DFT results

orthorhombic Pu2CuTlS4 [Cmcm, no. 63] by r²SCAN => V/N 24 Å3/atom
tetragonal Au4ZrMg3 [P4/mmm, no. 123] by r²SCAN => minimum Mg–Au interatomic distance 2.83 Å, minimum Zr–Au interatomic distance 2.96 Å
orthorhombic RuMn3Ta4 [Pmmm, no. 47] by r²SCAN => bulk modulus 260 GPa
orthorhombic PtRh5Sc6 [Cmmm, no. 65] by r²SCAN => ρ × λ (worst axis) 16.4 ×10⁻¹⁶ Ω m²
ScZrPTe [R3m] by r²SCAN => ε1 at 633 nm 3.6, optical dielectric constant (imaginary part, 633 nm) 9.8
rhombohedral Ca8As3PI4 [R-3m, no. 166] by r²SCAN+rVV10 => average Bader charge of Ca 1.45 e, average Bader charge of As -2.03 e, average Bader charge of P -2.06 e, average Bader charge of I -0.86 e
monoclinic GaMnBaF7 [C2/c, no. 15] by r²SCAN+U => me* along b 0.53 m_e, electron effective mass me* at 12° from the (001) normal 0.54 m_e, electron effective mass me* at 12° from a 0.57 m_e
Ca2SiSe4 [P21/m] by r²SCAN+rVV10 shifted to the HSE06 gap => refractive index n along [010] at λ = 589 nm 2.51, index of refraction at 589 nm approximately perpendicular to the bc-plane 2.53, refractive index at 589 nm at 6° to the c axis 2.56
tetragonal InLa2SrN [P4/mmm, no. 123] by r²SCAN+rVV10 => In 5p orbital occupancy per atom 2.7, centroid of the occupied In 5p PDOS (EF = 0) -0.78 eV, N 2p orbital occupancy per atom 4.1, centroid of the occupied N 2p PDOS (EF = 0) -2.63 eV
triclinic V3O5 (trivanadium pentoxide) [P-1, no. 2] by r²SCAN+U => C24 29.6 GPa, C25 -9.7 GPa, C26 -2.0 GPa, C34 -13.3 GPa, C35 -0.2 GPa, C36 -2.5 GPa
tetragonal Al4Au3Ba [P4/mmm, no. 123] by r²SCAN => C11 142 GPa, C12 32.3 GPa, C13 57.3 GPa, C33 102 GPa, C44 39.5 GPa, C66 21.1 GPa
Tl3OBr [P63/mmc] by r²SCAN+rVV10 => bulk modulus 29 GPa
BaPdCuSb2 [P4/nmm] by r²SCAN => ρ × λ (worst axis) 34.2 ×10⁻¹⁶ Ω m²
C2HN3 [Cmc21] by r²SCAN shifted to the HSE06 gap => refractive index n along [100] at λ = 589 nm 2.07, refractive index n along [010] at λ = 589 nm 2.13, refractive index at 589 nm for light polarized along c 2.07
W2CoB2 [Immm] by r²SCAN => C_abs/V of a small sphere in water (400–700 nm) 11 μm²/μm³, C_abs/V of a small sphere in water (700–1350 nm) 4.6 μm²/μm³
tetragonal Zn2NiV [P4/mmm, no. 123] by r²SCAN => plasma frequency 3.12 eV, rms electron group velocity at EF 4.58 ×10⁵ m/s, ρλ 24.7 ×10⁻¹⁶ Ω m², minimum plasma energy ħω_p 2.63 eV, maximum plasma energy ħω_p 3.33 eV, figure of merit ρλ along the optimal transport axis 20.9 ×10⁻¹⁶ Ω m²
trigonal Pd2SrBaP2 [P-3m1, no. 164] by r²SCAN => plasma frequency 4.58 eV, rms electron group velocity at EF 6.12 ×10⁵ m/s, ρλ 18.1 ×10⁻¹⁶ Ω m², minimum plasma energy ħω_p 0.81 eV, maximum plasma energy ħω_p 5.58 eV, figure of merit ρλ along the optimal transport axis 12.4 ×10⁻¹⁶ Ω m²
cubic RhRuFeGe [F-43m, no. 216] by r²SCAN => mean Fe Bader volume 9.8 Å³, mean Ru Bader volume 15.7 Å³, mean Rh Bader volume 15.6 Å³, mean Ge Bader volume 12.5 Å³
tetragonal Bi2InPd7P2 [I4/mmm, no. 139] by r²SCAN (remark: metallic, and in good metals electrons carry most of the heat) => ratio of bulk modulus to shear modulus 3.26, longitudinal speed of sound 4.11 km s⁻¹, transverse sound velocity 1.92 km s⁻¹, average sound speed v_avg 2.16 km s⁻¹, T_Debye 240 K, minimum lattice contribution to the thermal conductivity 0.62 W/mK
hexagonal Ga3Mg6Ba2 [P-62m, no. 189] by r²SCAN => interband ε2 at 0.5 eV 69, interband ε2 at 0.75 eV 43, interband ε2 at 1 eV 26, interband ε2 at 1.25 eV 21, interband ε2 at 1.5 eV 21, interband ε2 at 2 eV 14
rhombohedral W2P3O12 [R-3, no. 148] by r²SCAN+U => energy above the ground-state hull 6 meV/atom, D_calc 4.59 g/cm3
cubic Rh7Sc4Sb6 [Im-3m, no. 229] by r²SCAN => orbital-resolved DOS at EF for Sc 3d (eV⁻¹ per Sc atom) 0.59, orbital-resolved DOS at EF for Rh 4d (eV⁻¹ per Rh atom) 0.61, orbital-resolved DOS at EF for Sb 5s (eV⁻¹ per Sb atom) 0.052, orbital-resolved DOS at EF for Sb 5p (eV⁻¹ per Sb atom) 0.23
orthorhombic WSr3O5Cl2 [Cmcm, no. 63] by r²SCAN => average Bader charge of Sr 1.65 e, average Bader charge of W 3.01 e, average Bader charge of O -1.26 e, average Bader charge of Cl -0.84 e
Ca3Rh8In [R3m] by r²SCAN => energy width ΔE of the hyperbolic window 0.00 eV, interband ε2 averaged over 800–2500 nm 57